Calculated properties

r2SCAN predicts that Nb2NiZn3 (P63/mmc) has a n(Nb 4d) per atom summed over filled states of 4.7, a centroid of the occupied Nb 4d PDOS (E_F = 0) of -1.71 eV, a n(Ni 3d) per atom summed over filled states of 8.9, a centroid of the occupied Ni 3d PDOS (E_F = 0) of -1.99 eV, a n(Zn 3d) per atom summed over filled states of 9.9 and a centroid of the occupied Zn 3d PDOS (E_F = 0) of -7.35 eV.
r2SCAN predicts that SrSeO3 (Pnma, #62) has a n(Se 4p) per atom summed over filled states of 2.1, an occupied Se 4p band center relative to the valence band maximum of -4.69 eV, a n(O 2p) per atom summed over filled states of 5.0 and an occupied O 2p band center relative to the valence band maximum of -2.32 eV.